r2SCAN+rVV10 predicts that a (001) slab of BiSbTe3 (P21/m) has an E_surf of 0.16 J m⁻².